Calculated properties

TiW<sub>3</sub>Te<sub>6</sub>S<sub>2</sub>, two-dimensional crystal by DFT-r2SCAN (remark: doubtful: it includes the strain energy of another functional's geometry) => E<sub>mix</sub> (reference: W<sub>2</sub>Te<sub>3</sub>S and Ti<sub>2</sub>Te<sub>3</sub>S sheets of the same type) 25.81 meV per atom